Simulation summary

baddeleyite (zirconium oxide), substitutional Mn impurity at the Zr site, with the pure elements as reservoirs
functional: r²SCAN with HSE06 band edges
remark: not checked against measurements
defect formation enthalpy with the Fermi energy at midgap: 6.20 eV
preferred defect charge q with the electron chemical potential at mid-gap: -1 e

GeAsSe (Pnna), Ru at an interstitial site, with the pure elements as reservoirs
functional: r²SCAN+rVV10 with HSE06 band edges
remark: a lower state may be missing; not checked against measurements
defect formation enthalpy with the Fermi energy at midgap: 1.90 eV
preferred defect charge q with the electron chemical potential at mid-gap: 0.00 e